Computed values

According to PBEsol+DMFT, the (0 1 0) surface plane of BaPd2SnSb (P21/m) (4.7 Å film) has a largest paramagnetic-state d-shell local moment at long times of 0.020 μ_B, an instantaneous d-shell moment (maximum over sites) of 0.650 μ_B and a ratio of the quasiparticle effective mass to the band mass of 1.009. At the r2SCAN meta-GGA level, the (1 0 1) surface plane of FeSi2 (P4/mmm) (11.9 Å film) shows a mean nearest-neighbour (NN) spacing of 2.289 Å, a slab thickness between the outermost nuclei of 10.42 Å and a shortest interatomic distance of 2.236 Å.